Formula & Case & Method & Remark & Result \\
\hline
hydrogen-terminated Si(001)-2×1 surface & reaction SiH3(g) + H* → SiH4(g) (abstraction by a radical) at a surface Si atom, 2.36 nm² supercell & HSE06-D3(BJ)//r2SCAN+rVV10 & r2SCAN+rVV10 missed its lab check on barriers; a barrierless path may exist & energy barrier measured from the adsorbed state 0.08 eV; E$_{TS}$ − E(separated reactants) -0.26 eV; reverse barrier from the adsorbed products 0.62 eV; max(E$_j$ − E$_i$) over all states i and later states j of the reaction path, including the desorbed state 0.34 eV \\
a-SiO$_2$ with a surface OH coverage of 4.1 per nm² & reaction ethanedithiol → C2H5S2* + H* (by S-H scission, opening one of the surface's Si-O bonds; ethanedithiol = 1,2-ethanedithiol), surface cell area 1.45 nm² & rev-vdW-DF2//r2SCAN+rVV10 & r2SCAN+rVV10 missed its lab check on barriers; one patch of a glass that a learned potential made; the slab has a lower form & reaction barrier from the adsorbed state 1.46 eV; energy of the transition state with respect to the separated reactants 0.58 eV \\